## BaB5O7F3 (Cmc2_1)
DFT (r2SCAN) results
electric field gradient Vzz at Ba: 8.26 ×10²¹ V/m²
EFG asymmetry parameter η at the Ba site: 0.14
Ba quadrupolar coupling constant CQ (absolute value): 47.2 MHz
highest zero-field quadrupole resonance frequency of the Ba nuclei: 23.7 MHz

## Mg2AlSi2 (P4/mbm)
DFT (r2SCAN) results
electric field gradient Vzz at Mg: 0.52 ×10²¹ V/m²
EFG asymmetry parameter η at the Mg site: 0.24
Mg quadrupolar coupling constant CQ (absolute value): 2.50 MHz
highest zero-field quadrupole resonance frequency of the Mg nuclei: 0.741 MHz
electric field gradient Vzz at Al: 1.21 ×10²¹ V/m²
EFG asymmetry parameter η at the Al site: 0.00

## Bi2MgMnO6 (P2_1/c)
r²SCAN+U results
electric field gradient Vzz at Bi: -10.3 ×10²¹ V/m²
EFG asymmetry parameter η at the Bi site: 0.78
Bi quadrupolar coupling constant CQ (absolute value): 105 MHz
highest zero-field quadrupole resonance frequency of the Bi nuclei: 16.7 MHz
electric field gradient Vzz at Mg: 0.39 ×10²¹ V/m²
EFG asymmetry parameter η at the Mg site: 0.78

## CoTaTe2 (P2_1/c)
r²SCAN+rVV10 results
electric field gradient Vzz at Co: 3.48 ×10²¹ V/m²
EFG asymmetry parameter η at the Co site: 0.94
Co quadrupolar coupling constant CQ (absolute value): 35.4 MHz
highest zero-field quadrupole resonance frequency of the Co nuclei: 6.86 MHz
electric field gradient Vzz at Ta: 23.6 ×10²¹ V/m²
EFG asymmetry parameter η at the Ta site: 0.60

## Sr4GeTeBr2 (P2/m)
r²SCAN+rVV10 results
electric field gradient Vzz at Ge: 4.10 ×10²¹ V/m²
EFG asymmetry parameter η at the Ge site: 0.25
Ge quadrupolar coupling constant CQ (absolute value): 19.4 MHz
highest zero-field quadrupole resonance frequency of the Ge nuclei: 3.22 MHz
electric field gradient Vzz at Te: 5.66 ×10²¹ V/m²
EFG asymmetry parameter η at the Te site: 0.55

## RbRhUSe3 (Cmcm)
r²SCAN+rVV10 results
electric field gradient Vzz at Rb: 3.30 ×10²¹ V/m²
EFG asymmetry parameter η at the Rb site: 0.33
Rb quadrupolar coupling constant CQ (absolute value): 10.7 MHz
highest zero-field quadrupole resonance frequency of the Rb nuclei: 5.43 MHz
electric field gradient Vzz at Rh: -10.3 ×10²¹ V/m²
EFG asymmetry parameter η at the Rh site: 0.62

## CsTlTe (C2/m)
r²SCAN+rVV10 results
electric field gradient Vzz at Cs: -6.00 ×10²¹ V/m²
EFG asymmetry parameter η at the Cs site: 0.11
Cs quadrupolar coupling constant CQ (absolute value): 0.498 MHz
highest zero-field quadrupole resonance frequency of the Cs nuclei: 0.106 MHz
electric field gradient Vzz at Tl: -2.96 ×10²¹ V/m²
EFG asymmetry parameter η at the Tl site: 0.90

## W2RuB2 (Immm)
DFT (r2SCAN) results
electric field gradient Vzz at W: -9.35 ×10²¹ V/m²
EFG asymmetry parameter η at the W site: 0.02
electric field gradient Vzz at Ru: 5.76 ×10²¹ V/m²
EFG asymmetry parameter η at the Ru site: 0.22
Ru quadrupolar coupling constant CQ (absolute value): 64.0 MHz
highest zero-field quadrupole resonance frequency of the Ru nuclei: 19.0 MHz

## Cs2USeBr5 (I4mm)
r²SCAN+U results
electric field gradient Vzz at Cs: -2.22 ×10²¹ V/m²
EFG asymmetry parameter η at the Cs site: 0.10
Cs quadrupolar coupling constant CQ (absolute value): 0.184 MHz
highest zero-field quadrupole resonance frequency of the Cs nuclei: 0.039 MHz
electric field gradient Vzz at Se: 0.95 ×10²¹ V/m²
EFG asymmetry parameter η at the Se site: 0.00

## Fe2P2O7 (P2_1/c)
r²SCAN+U results
electric field gradient Vzz at Fe: 16.0 ×10²¹ V/m²
EFG asymmetry parameter η at the Fe site: 0.30
electric field gradient Vzz at P: 6.38 ×10²¹ V/m²
EFG asymmetry parameter η at the P site: 0.15

## LaRuIn4 (Pmma)
DFT (r2SCAN) results
electric field gradient Vzz at La: 7.21 ×10²¹ V/m²
EFG asymmetry parameter η at the La site: 0.91
La quadrupolar coupling constant CQ (absolute value): 35.9 MHz
highest zero-field quadrupole resonance frequency of the La nuclei: 7.01 MHz

## SrLaMgTaO6 (Pc)
DFT (r2SCAN) results
electric field gradient Vzz at Sr: -4.47 ×10²¹ V/m²
EFG asymmetry parameter η at the Sr site: 0.48
Sr quadrupolar coupling constant CQ (absolute value): 33.0 MHz
highest zero-field quadrupole resonance frequency of the Sr nuclei: 5.39 MHz
electric field gradient Vzz at La: -10.4 ×10²¹ V/m²
EFG asymmetry parameter η at the La site: 0.39

## Ti6TaMo2 (C2/m)
DFT (r2SCAN) results
electric field gradient Vzz at Ta: 9.06 ×10²¹ V/m²
EFG asymmetry parameter η at the Ta site: 0.55
Ta quadrupolar coupling constant CQ (absolute value): 694 MHz
highest zero-field quadrupole resonance frequency of the Ta nuclei: 144 MHz
electric field gradient Vzz at Mo: 4.20 ×10²¹ V/m²
EFG asymmetry parameter η at the Mo site: 0.81

## HfCoNi2 (P4/mmm)
DFT (r2SCAN) results
electric field gradient Vzz at Hf: -0.66 ×10²¹ V/m²
EFG asymmetry parameter η at the Hf site: 0.00
Hf quadrupolar coupling constant CQ (absolute value): 53.5 MHz
highest zero-field quadrupole resonance frequency of the Hf nuclei: 11.5 MHz
electric field gradient Vzz at Co: -0.71 ×10²¹ V/m²
EFG asymmetry parameter η at the Co site: 0.00

## Ba2RhPt3Bi4 (P-4m2)
r²SCAN+rVV10 results
electric field gradient Vzz at Ba: -0.57 ×10²¹ V/m²
EFG asymmetry parameter η at the Ba site: 0.54
Ba quadrupolar coupling constant CQ (absolute value): 3.27 MHz
highest zero-field quadrupole resonance frequency of the Ba nuclei: 1.71 MHz
electric field gradient Vzz at Rh: 2.28 ×10²¹ V/m²
EFG asymmetry parameter η at the Rh site: 0.00

## CaMgO2 (Pnma)
DFT (r2SCAN) results
electric field gradient Vzz at Ca: 1.62 ×10²¹ V/m²
EFG asymmetry parameter η at the Ca site: 0.45
Ca quadrupolar coupling constant CQ (absolute value): 1.60 MHz
highest zero-field quadrupole resonance frequency of the Ca nuclei: 0.335 MHz
electric field gradient Vzz at Mg: -1.02 ×10²¹ V/m²
EFG asymmetry parameter η at the Mg site: 0.74